When a two-dimensional (2D) nanosheet of SnGeSTe [#6] (2L) is calculated with r2SCAN meta-GGA, the hole mass (harmonic mean over directions) is 0.214 m_e.

We ran optPBE-vdW on Au₃In₄Sn₂ [#164] and found that its density of states within about 0.4 eV of the Fermi level is 0.356 states/eV per atom.

When a neutral germanium interstitial in SrCaCuGe₂Si [#69] (simulation box of 24 atoms) is calculated with HSEsol, the density of states within about 0.4 eV of the Fermi level is 0.195 states/eV per atom.

When GdVO4 [I41/amd] is calculated with N12, the calculated widest gap near the Fermi level is 2.407 eV and the calculated gap between filled and empty levels is 2.407 eV.

We ran DFT-LDA on the Rh₅Si₃ (010) surface [#55] (film thickness 5.1 Å) and found that its density of states within about 0.2 eV of the Fermi level is 0.683 states/eV per atom.

When InGa₂Te₄ [#121] is calculated with GGA-PBEsol (remark: doubtful: the cell is unstable against strain in DFT), the elastic constant C11 is 35.81 GPa, the elastic constant C12 is 19.11 GPa, the elastic constant C13 is 22.13 GPa, the elastic constant C33 is 30.46 GPa and the elastic constant C44 is 13.59 GPa.

When the Ti₂W (110) surface [#139] (film thickness 11.3 Å) is calculated with optB88-vdW (remark: doubtful: it includes the strain energy of another functional's geometry), the surface energy is 2.2 J/m2.

When CeMn₂Si₂ [#139] is calculated with GGA-PBEsol, the lattice constant a is 3.896 Å, the lattice constant c is 10.25 Å, the density is 6.537 g/cm³, the mean distance to the nearest neighbour is 2.483 Å and the mean distance from Ce to its 16 nearest neighbours is 3.122 Å. Experiment gives it a = 4.01, c = 10.523 Å (ThCr2Si2 type, powder, X-ray diffraction).

When strontium-site barium (8-fold site) in Sr₃SiO₅ [#140] (sublattice concentration 1/12) is calculated with GW (G0W0@PBEsol), the calculated widest gap near the Fermi level is 5.387 eV and the calculated gap between filled and empty levels is 5.387 eV.

We ran PET-OMAD-S (machine-learned potential) on the Hf₂Zr₂NbN₅ (010) surface [#44] (film thickness 6.8 Å) and found that its surface energy is 1.3 J/m2.

We ran r2SCAN+SOC on YNbN₂ [#62] and found that its formation energy is -1.6 eV/atom.

We ran r2SCAN meta-GGA on the RuB (11-20) surface [#187] (film thickness 8.5 Å) and found that its mean distance to the nearest neighbour is 2.103 Å, its distance between the film's outermost nuclei is 7.063 Å and its shortest distance between two atoms is 2.021 Å.

We ran Stillinger-Weber (force field) on Cd3Hg2Se3S2 [Cm] and found that its volume is 27 Å³/atom.

We ran r2SCAN meta-GGA on a neutral phosphorus vacancy (site 3 of 3) in CuGe₂P₃ [#9] (simulation box of 36 atoms) and found that its mean outward shift of the defect site's first shell of neighbours is -0.132 Å and its largest shift of a host atom is 0.304 Å.

We ran r2SCAN+SOC on the Ca₅Zn₄Ga (101) surface [#123] (film thickness 3.5 Å) and found that its work function is 3.1 eV.

We ran PET-OMat-S (machine-learned potential) on a neutral tin vacancy (5-fold site) in Au₆InSn₃ [#36] (40-atom supercell, elemental reference states) and found that its formation energy is 0.9 eV.